VSeTe, freestanding sheet by HSE03 (remark: doubtful: the run may have ended in a false, metastable or unconverged electronic or spin state) => net moment 0.35 μB/atom